Simulation summary

Within r2SCAN meta-GGA, α-lithium metaborate is found to have an electronic permittivity of 2.50, a lowest optical vibration of 102 cm⁻¹, a highest vibration at Γ, with the longitudinal shift of 1603 cm⁻¹ and a polar coupling factor 1/ε∞ − 1/ε0 of 0.205.
Within G₀W₀@r²SCAN (with r²SCAN's spin-orbit coupling added), Te$_2$SO$_7$ (No. 31) is found to have a calculated least direct gap by G0W0 with spin-orbit coupling of 5.64 eV and a calculated excess of the least direct gap over the band gap by G0W0 with spin-orbit coupling of 0.04 eV.
KNa(OCN)$_2$ (No. 160) was studied in HSE06 hybrid DFT, where its calculated band gap equals 5.84 eV.
Within HSE06 hybrid DFT, NaAlSi3O8 (P-1) is found to have a formation energy of -2.90 eV/atom. Experiment gives it a formation enthalpy of -937.15 kcal/mol (low albite, 298 K).